Simulation summary

DFT (LDA) gives P substituting for S (site 4 of 6) in ZrSn3S6Se2 (space group P3m1) (1 in 18) a net spin moment of the cell of 0.998 μB and a largest spin moment on one atom of 0.230 μB.
DFT-PBEsol predicts that a neutral missing As atom (v_{As}) in Cs2K2HgAs2 (space group No. 166) (28-atom cell) (remark: doubtful) has a net spin moment of the cell of 0.499 μB and a largest spin moment on one atom of 0.015 μB.
SCAN+rVV10 predicts that a neutral Fe-on-Mo antisite (Fe_{Mo}) in KFeMo2O8 (space group No. 147) (36-atom cell) has a net spin moment of the cell of 17 μB and a largest spin moment on one atom of 4.128 μB.
DFT-PBEsol gives Cd substituting for V in zircon-type LuVO4 (space group I41/amd) (1 in 6) (remark: doubtful: the moment doesn't fit the electron count, so bands are partly filled on this k-mesh) a net spin moment of the cell of 1.667 μB and a largest spin moment on one atom of 0.285 μB.